Formula & Space group & Case & Functional & Result \\
\hline
Li2TaPO6 & R3 & - & SevenNet-0 (machine-learned potential) & elastic constant C44 127.7 GPa; isotropic Poisson ratio (VRH) 0.237; polycrystalline longitudinal sound velocity 7.385 km s⁻¹; S-wave velocity of the polycrystalline material 4.333 km s⁻¹; Debye temperature from elastic constants 685.5 K \\
GeSb2S4 & R3m & -2.4% biaxial strain in the (0001) plane & LDA & E(ε) − E(0) 9.077 meV/atom; mean biaxial stress (tension positive) -2.695 GPa \\